| Compound | Space group | Case | Theory | Remark | Result |
|---|---|---|---|---|---|
| Zr3TiN4 | P4/mmm | -0.75% biaxial strain in the (001) plane | LDA | - | mean atomic volume 11 Å³/atom |
| Ga5InPAs5 | Cm, No. 8 | - | PBE | doubtful: the gap is so narrow that the bands may be crossed or inverted | computed minimum direct band gap 0.092 eV |